First-principles data

Crystal	Space group	Case	Method	Remark	Result
Pb0.486Sr0.514Te	Fm-3m	random alloy	r2SCAN+rVV10	-	average first-neighbour Pb–Te interatomic distance 3.28 Å; average first-neighbour Sr–Te interatomic distance 3.31 Å
TixZr1−xS3 (x = 0.633)	P21/m	random solid solution	r2SCAN+rVV10	-	average first-neighbour Ti–S interatomic distance 2.53 Å; average first-neighbour Zr–S interatomic distance 2.63 Å
IrAl0.75Mg2.25	P63/mmc	random solid solution	r²SCAN	-	average first-neighbour Ir–Al interatomic distance 2.72 Å; average first-neighbour Ir–Mg interatomic distance 2.83 Å; average NN distance d(Al–Al) 2.85 Å; average first-neighbour Al–Mg interatomic distance 2.90 Å; average NN distance d(Mg–Mg) 2.95 Å
InP1−xAsx (x = 0.244)	F-43m	random solid solution	r2SCAN+rVV10	-	average first-neighbour In–P interatomic distance 2.55 Å; average first-neighbour In–As interatomic distance 2.62 Å
Nb0.222Ta0.778S3	P21/m	random alloy	r2SCAN+rVV10	-	average first-neighbour Nb–S interatomic distance 2.56 Å; average first-neighbour Ta–S interatomic distance 2.54 Å
RuxGe1−xO2 (x = 0.5)	P42/mnm	random solid solution	r²SCAN	-	average first-neighbour Ru–O interatomic distance 1.97 Å; average first-neighbour Ge–O interatomic distance 1.90 Å
PtxIr1−xS2 (x = 0.762)	P-3m1	random solid solution	r2SCAN+rVV10	-	average first-neighbour Pt–S interatomic distance 2.39 Å; average first-neighbour Ir–S interatomic distance 2.36 Å
Sc2Te0.312S2.688	Fddd	random solid solution	r2SCAN+rVV10	-	average first-neighbour Sc–Te interatomic distance 2.84 Å; average first-neighbour Sc–S interatomic distance 2.59 Å
Al3.5Rh0.5C3	R-3m	random solid solution	r²SCAN	Its Rh was calculated without spin, though such an ion may have a moment. In our three tests the state with spin was the lower, so these values may be a wrong state's	average first-neighbour Al–C interatomic distance 2.06 Å; average first-neighbour Rh–C interatomic distance 2.20 Å
Sr4Ir0.25Pd0.75O6	R-3c	random solid solution	r²SCAN	-	average first-neighbour Ir–O interatomic distance 2.06 Å; average first-neighbour Pd–O interatomic distance 2.06 Å
Sc2Te2.25S0.75	Fddd	random solid solution	r2SCAN+rVV10	-	average first-neighbour Sc–Te interatomic distance 2.90 Å; average first-neighbour Sc–S interatomic distance 2.64 Å
InxGa1−xSe (x = 0.25)	P63/mmc	random solid solution	r2SCAN+rVV10	-	average NN distance d(In–In) 2.73 Å; average first-neighbour In–Ga interatomic distance 2.60 Å; average first-neighbour In–Se interatomic distance 2.63 Å; average NN distance d(Ga–Ga) 2.45 Å; average first-neighbour Ga–Se interatomic distance 2.46 Å
(BixSb1−x)2S3 (x = 0.104)	Pnma	random solid solution	r2SCAN+rVV10	-	average first-neighbour Bi–S interatomic distance 2.73 Å; average first-neighbour Sb–S interatomic distance 2.64 Å
BaxSr1−xO (x = 0.754)	Fm-3m	random solid solution	r²SCAN	-	average first-neighbour Ba–O interatomic distance 2.75 Å; average first-neighbour Sr–O interatomic distance 2.65 Å
ScxAl1−xN (x = 0.923)	Fm-3m	random solid solution	r²SCAN	-	average first-neighbour Sc–N interatomic distance 2.24 Å; average first-neighbour Al–N interatomic distance 2.17 Å
Cd0.5Mg0.5GeAs2	I-42d	random alloy	r2SCAN+rVV10	-	average first-neighbour Cd–As interatomic distance 2.64 Å; average first-neighbour Mg–As interatomic distance 2.60 Å
MnxSc1−xPd (x = 0.5)	P4/mmm	random solid solution	r²SCAN	-	average NN distance d(Mn–Mn) 3.18 Å; average first-neighbour Mn–Sc interatomic distance 3.17 Å; average first-neighbour Mn–Pd interatomic distance 2.78 Å; average NN distance d(Sc–Sc) 3.30 Å; average first-neighbour Sc–Pd interatomic distance 2.78 Å
AlxMo1−xN (x = 0.75)	P63mc	random solid solution	r²SCAN	-	average first-neighbour Al–N interatomic distance 1.90 Å; average first-neighbour Mo–N interatomic distance 2.09 Å
YVxCo1−xO3 (x = 0.75)	Pnma	random solid solution	r2SCAN+U	-	average first-neighbour V–O interatomic distance 1.99 Å; average first-neighbour Co–O interatomic distance 2.08 Å
GaxV1−xN (x = 0.75)	P63mc	random solid solution	r²SCAN	-	average first-neighbour Ga–N interatomic distance 1.95 Å; average first-neighbour V–N interatomic distance 1.98 Å
(GaxSc1−x)2O3 (x = 0.75)	C2/m	random solid solution	r²SCAN	-	average first-neighbour Ga–O interatomic distance 1.95 Å; average first-neighbour Sc–O interatomic distance 2.05 Å
VxCr1−xB2 (x = 0.75)	P6/mmm	random solid solution	r²SCAN	-	average first-neighbour V–B interatomic distance 2.30 Å; average first-neighbour Cr–B interatomic distance 2.29 Å
GaRhO3	R-3c	random solid solution	r²SCAN	-	average first-neighbour Ga–O interatomic distance 2.01 Å; average first-neighbour Rh–O interatomic distance 2.05 Å
ZrTe0.75S2.25	P21/m	random solid solution	r2SCAN+rVV10	-	average first-neighbour Zr–Te interatomic distance 2.91 Å; average first-neighbour Zr–S interatomic distance 2.72 Å; average NN distance d(Te–Te) 2.69 Å; average first-neighbour Te–S interatomic distance 2.42 Å; average NN distance d(S–S) 2.08 Å
PbxCd1−xS (x = 0.756)	Fm-3m	random solid solution	r2SCAN+rVV10	-	average first-neighbour Pb–S interatomic distance 2.96 Å; average first-neighbour Cd–S interatomic distance 2.79 Å
GaSe0.896S0.104	P63/mmc	random alloy	r2SCAN+rVV10	-	average first-neighbour Ga–Se interatomic distance 2.45 Å; average first-neighbour Ga–S interatomic distance 2.35 Å
Ta2V0.25Mg0.75O6	P42/mnm	random solid solution	r2SCAN+U	-	average first-neighbour V–O interatomic distance 2.12 Å; average first-neighbour Mg–O interatomic distance 2.10 Å
Ni2.167Co0.833V2O8	Cmce	random solid solution	r2SCAN+U	-	average first-neighbour Ni–O interatomic distance 2.06 Å; average first-neighbour Co–O interatomic distance 2.08 Å
BaMo0.7Zr0.3(PO4)2	P-1	random alloy	r2SCAN+U	-	average first-neighbour Mo–O interatomic distance 2.03 Å; average first-neighbour Zr–O interatomic distance 2.08 Å
AgGaS0.75Se1.25	I-42d	random alloy	r²SCAN	-	average first-neighbour Ag–S interatomic distance 2.55 Å; average first-neighbour Ag–Se interatomic distance 2.66 Å; average first-neighbour Ga–S interatomic distance 2.30 Å; average first-neighbour Ga–Se interatomic distance 2.41 Å
CuAl(Te1−xSx)2 (x = 0.104)	I-42d	random solid solution	r2SCAN+rVV10	-	average first-neighbour Cu–Te interatomic distance 2.57 Å; average first-neighbour Cu–S interatomic distance 2.32 Å; average first-neighbour Al–Te interatomic distance 2.62 Å; average first-neighbour Al–S interatomic distance 2.33 Å
LuV0.75Mn0.25O3	Pnma	random alloy	r2SCAN+U	-	average first-neighbour V–O interatomic distance 2.01 Å; average first-neighbour Mn–O interatomic distance 2.07 Å